{"formula": "Cu(111) (clean surface)", "case": "reaction Hf(NEtMe)4 → C12H31HfN4* + H* (by C-H scission; Hf(NEtMe)4 = tetrakis(ethylmethylamido)hafnium) at a full inhibitor layer of butanethiol (bound by BuSH → C4H9S* + ½ H2; 6.1 per nm²), less one molecule per cell,, A = 1.48 nm² per cell", "xc": "rev-vdW-DF2//r2SCAN+rVV10", "remark": "not checked against measurements; an unconfirmed saddle", "ΔE‡ relative to the separated reactants [eV]": 1.85, "activation barrier from the adsorbed state [eV]": 2.43, "transition-state destabilization by the inhibitor (positive if raised), inhibited minus uninhibited surface at their respective best sites [eV]": 2.61}
{"formula": "wurtzite-type AlN with scandium substituted on 27.1% of the cation sites", "case": "(0001) epitaxial film, -1% biaxial strain, alloy modeled by one Al₃₅Sc₁₃N₄₈ SQS", "xc": "PBEsol", "remark": "not checked against measurements", "clamped static relative permittivity perpendicular to the c axis": 9.58, "low-frequency dielectric constant for E ∥ c, clamped cell": 12.26}
{"formula": "zeta-Nb₂O₅", "case": "As_Nb", "xc": "DD-RSH-CAM", "As–O nearest-neighbour bond length for charge +4 [Å]": 1.70, "As dopant offset from the lattice site at q = +4 [Å]": 0.37, "As–O nearest-neighbour bond length for charge +3 [Å]": 1.65, "As dopant offset from the lattice site at q = +3 [Å]": 0.84, "As–O nearest-neighbour bond length for charge +1 [Å]": 1.79, "As dopant offset from the lattice site at q = +1 [Å]": 0.29}
{"formula": "Ti(CH3)Cl adsorbed on Al-terminated γ-TiAl(110)", "xc": "rev-vdW-DF2", "Bader charge on the adsorbate (net) [e]": -0.49, "change in work function due to adsorption of one adsorbate per 1.37 nm² [eV]": -0.15, "highest harmonic wavenumber of the adsorbate [cm⁻¹]": 2998}
{"formula": "reaction cyclo[C(CH2CH3)(O)CHCHCHCHCH]* → PhEt* + O* on Mo(321)", "case": "PhEt: ethylbenzene", "xc": "harmonic transition-state theory on r2SCAN+rVV10//rev-vdW-DF2", "remark": "the same calculation in rev-vdW-DF2 missed its lab check on barriers", "base-10 logarithm of the forward reaction rate constant in s⁻¹ at 200 °C": 9.3, "base-10 logarithm of the forward reaction rate constant in s⁻¹ at 300 °C": 9.9, "base-10 logarithm of the forward reaction rate constant in s⁻¹ at 400 °C": 10.3, "base-10 logarithm of the per-site reverse rate constant in s⁻¹ at 300 °C and unit coverages": -5.1}
{"formula": "gaseous NiCl2⁻", "case": "doublet, anion of: nickel dichloride", "xc": "ωB97X-D3(BJ)", "distance from central Ni to ligand Cl [Å]": 2.158, "Cl–Ni–Cl angle [degrees]": 180}
{"formula": "Fe", "sg": "Im3̄m", "case": "cleavage through a sheet of Sn on Fe sites in the (110) plane, Γ_Sn = 4.55 nm⁻² (1 per 4 primitive 2D cells), cell charge q = 0, cleaved between atomic planes spaced by 1.97 Å", "xc": "RPBE on rescaled PBEsol geometries", "remark": "the same calculation in PBEsol missed its lab check", "relaxed ΔW_sep per Sn atom (bulk-to-surface E_seg, negative if embrittling) [eV]": -2.13, "relative change in relaxed cleavage energy compared with the pristine crystal [%]": -33.4}
{"formula": "the reaction Si2H6* + F* → SiH3SiH2* + HF* on Si-terminated TaSi2(10-12)", "xc": "harmonic transition-state theory on optB88-vdW//rev-vdW-DF2", "remark": "the same calculation in rev-vdW-DF2 missed its lab check on barriers; a lower path, on which other bonds change too, may exist; a much lower path may exist", "base-10 logarithm of the per-site reverse rate constant in s⁻¹ at 300 °C and unit coverages": 4.6}
{"formula": "loss of one Cl atom from adsorbed SiCl₂N(CH₃)₂ to the surface, forming SiClN(CH₃)₂* and Cl*, on Si-terminated Mo₃Si(110)", "xc": "optB88-vdW//rev-vdW-DF2", "remark": "the same calculation in rev-vdW-DF2 missed its lab check", "ETS − EIS, with the adsorbed reactant as initial state [eV]": 0.38}
{"formula": "hydroxylated α-cristobalite SiO₂(101) (single silanols, 4.9 OH/nm²)", "case": "band of the antisymmetric Hf-Cl stretch of Cl bonded to Hf (one mode per cell) at the reacting site before the step O-HfCl3* + H2S → O-HfCl2(SH)* + HCl (earlier: HfCl4 binds at O-H and loses Cl as HCl), in-plane cell area of 1.6 nm²", "xc": "r2SCAN+rVV10", "mean length of the bonds involved in the stretch [Å]": 2.367, "interatomic force constant along the bond axis, from the Cartesian Hessian [eV/Å²]": 12.0}
{"formula": "gaseous CoMe(CO)2", "case": "name: dicarbonyl(methyl)cobalt", "xc": "PBE0-D3(BJ)//ωB97X-D3(BJ)", "remark": "the singlet is spin-contaminated, so the true gap may differ much", "ΔE_elec(singlet − triplet) [eV]": 0.44}
{"formula": "bixbyite In₂O₃", "case": "Oᵢ–Oᵢ pair, charge 0, C1 symmetry, local vibrational mode: the 2nd highest of 2, mainly a stretch of O-O", "xc": "HSE06 at r2SCAN's lattice", "remark": "its lab check passed, but had no case like this", "harmonic vibrational frequency [cm⁻¹]": 1005}
{"formula": "unpassivated, adsorbate-free p(2x2) Ge(100) with asymmetric surface dimers", "case": "reaction SiH3Me → SiH2Me* + H* (SiH3Me = methylsilane), A = 1.28 nm² per cell", "xc": "r2SCAN+rVV10", "bond distance of the new Si-Ge bond in the final state [Å]": 2.38, "bond distance of the new H-Ge bond in the final state [Å]": 1.54}
{"formula": "D022 Al₃Ta", "sg": "I4/mmm", "case": "after r2SCAN structural relaxation", "xc": "HSE06", "Fermi velocity averaged over the Fermi surface [×10⁵ m/s]": 5.66}
{"formula": "β-Si3N4", "sg": "P63/m", "case": "Zn on Si's site, net spin 2 μB at charge 0 and 1 μB at charge -1", "xc": "DD-r2SCAN", "transition level ε(-/0) measured from the VBM [eV]": 1.22, "transition level ε(-/0) measured down from the CBM [eV]": 5.73}
{"formula": "decomposition of chemisorbed or physisorbed SiH₃F to surface-bound SiH₃ and F on Co/Si-terminated CoSi(100)", "xc": "RPBE//rev-vdW-DF2", "remark": "not checked against measurements", "reaction energy with each species adsorbed separately [eV]": 0.03}
{"formula": "OH/H-terminated Si(100)-(2×1) (one of each per dimer, all OH on the same side of the dimer row)", "case": "band of the N-C stretch of CH3 bonded to N (mixed with the C-C stretch of CH3 bonded to C; the lower in wavenumber of 2 such; 3 modes per cell) at the reacting site after the step O-H* + Hf(NEtMe)4 → O-Hf(NEtMe)3* + HNEtMe, in-plane cell area of 1.2 nm²", "xc": "rev-vdW-DF2", "remark": "not checked against measurements; the product may have lower forms", "IR intensity per cell from the dynamic dipole normal to the surface [km/mol]": 4.4}
{"formula": "heavily doped InGaZnO₄ (R3m) in which 1.4×10²¹ antimony atoms per cm³ replace 11.1% of the gallium atoms", "case": "crystalline, Ga and Zn in distinct layers, ordered neutral dopants, lattice constants fixed at pristine r2SCAN values, SOC neglected", "xc": "LAK on r2SCAN geometries", "remark": "not checked against measurements; one dopant per cell can't show mixed charge states", "number of itinerant carriers in the host bands per dopant": 0.00}
{"formula": "SiF2 adsorbed on bare Co(0001)", "case": "coverage 1.19 per nm², intact", "xc": "rev-vdW-DF2", "d_min(Si_ads-Co_surf) [Å]": 2.25}
{"formula": "F adatom on N/Ti-terminated TiN(100)", "xc": "rev-vdW-DF2", "change in zero-point energy upon adsorption [eV]": 0.05, "Bader charge on the adsorbate (net) [e]": -0.68, "change in work function due to adsorption of one adsorbate per 1.07 nm² [eV]": 0.57, "highest harmonic wavenumber of the adsorbate [cm⁻¹]": 512}
{"formula": "2H⁺/2e⁻ reduction of [Sn(OH)₅(H₂O)]⁻ to [Sn(OH)₃]⁻ and 3 H₂O in water", "xc": "LC-ωPBE-D3(BJ)/SMD//B3LYP-D4 with no outer waters", "remark": "the same calculation in ωB97M-V/SMD missed its lab check; the method's mean absolute error on like measurements is 0.44 V", "standard redox potential (vs. SHE) [V]": 0.18}
{"formula": "L12 ZrIr₃", "sg": "Pm3̄m", "case": "after r2SCAN structural relaxation", "xc": "PBEsol + Boltzmann transport with a constant mean free path", "remark": "not checked against measurements", "transverse orbital magnetoresistance ratio averaged over three axes for field times mean free path of 100 T nm [%]": 0.80, "transverse orbital magnetoresistance ratio averaged over three axes for field times mean free path of 1000 T nm [%]": 28, "longitudinal Lorentz-force magnetoresistance Δρ/ρ0 (three-axis mean, B × mean free path = 100 T nm) [%]": 0.36, "longitudinal Lorentz-force magnetoresistance Δρ/ρ0 (three-axis mean, B × mean free path = 1000 T nm) [%]": 6.7}
{"formula": "amorphous In-Ga-Zn-O (In:Ga:Zn = 2:1:2)", "case": "O atom (bonded to 1 In, 1 Ga and 1 Zn; 2.67 Å from the defect) at interstitial H (charge -1; as a hydroxyl; nearest metals Ga at 2.3 Å, In at 2.4 Å, In at 2.6 Å, Zn at 2.7 Å and In at 2.9 Å)", "xc": "LAK on r2SCAN geometries", "remark": "such values missed their lab check; a learned potential made the glass; metals trap two of the electrons, and in HSE06 such forms are almost never as stable as charge +1", "electric quadrupole coupling constant C_Q of the O-17 nucleus [MHz]": 4.43}
{"formula": "O at the (101̄3)[12̄10] symmetric tilt grain boundary of hcp Ru", "case": "energetically preferred interstitial position, 0.67 nm² of boundary area per solute atom", "xc": "r2SCAN", "remark": "this method missed its lab check", "segregation energy from interstitial solution in bulk ruthenium (negative when the solute is bound) [eV]": -1.08}